[HSE12s] InGaSb2O8 (No. 2): B_0 = 215 GPa
[PET-MAD-S 1.6 (machine-learned potential)] In2SeS (No. 31): B_0 = 30 GPa
[PET-OMAD-S (machine-learned potential)] NbCu3 (No. 123): B_0 = 150 GPa
[HSE06] Mg2Zn4SeS4Te (No. 143): B_0 = 61 GPa